Simulation summary

Calculations on TiRuFeGe (F$\bar{4}$3m) (under uniaxial strain of +3% in the [001] direction, other dimensions fixed) with PET-OMat-S (machine-learned potential) (remark: without LO-TO splitting) yield a top optical phonon of 253 cm⁻¹. With r2SCAN+SOC, we obtain for Cr$_3$Si (trichromium silicide) (Fm$\bar{3}$m) (uniaxially strained by -1.6% along [001]) (remark: doubtful) a density of states within about 0.2 eV of the Fermi level of 0.659 states/eV per atom, a largest spin moment on one atom of 2.167 μB and a largest orbital moment on one atom, in size of 0.014 μB. With DFT (r2SCAN), we obtain for HfZrNb$_2$V$_4$Ge$_4$ (I4mm) a calculated band gap of 0.00 eV. Calculations on Cs2KLa3Te6 (C2/m) with hybrid DFT (HSE06) yield a calculated band gap of 2.28 eV. Calculations on WHfNbO6 (P1) (on the lattice of WHfTiO6) with DFT (PBEsol) yield a lowest optical phonon at the zone centre (negative if imaginary) of 43.52 cm⁻¹. Calculations on BaNi$_2$Ga$_2$ (I4/mmm) with hybrid DFT (HSE06) yield a density of states within about 0.2 eV of the Fermi level of 0.483 states/eV per atom. Calculations on SrAg$_2$S$_2$ (P$\bar{3}$m1) with DFT (r2SCAN) yield an energy of formation of -1.06 eV per atom. With PET-OMAD-S (machine-learned potential), we obtain for Pb$_2$Ge$_3$Si$_3$ (Pm) a shear modulus (Hill average) of 26.45 GPa, a Young's modulus (Hill average) of 68.57 GPa, a highest zone-centre vibration of the computed cell of 373.4 cm⁻¹, a Poisson's ratio (Hill average) of 0.296, a longitudinal speed of sound in a polycrystal of 3.943 km/s and a transverse speed of sound in a polycrystal of 2.121 km/s.